Calculated properties

[LDA] monoclinic PdNi3Sn4 in Pm, #6, +2% biaxial strain in the (100) plane: density of states within about 0.2 eV of the Fermi level = 0.304 states/eV per atom, mean in-plane stress, positive in tension = 1.519 GPa
[PBE+D3(BJ)] tetragonal SrCdF4 in P4/mmm, #123 (remark: doubtful: it includes the strain energy of another functional's geometry): energy of formation = -3.1 eV/atom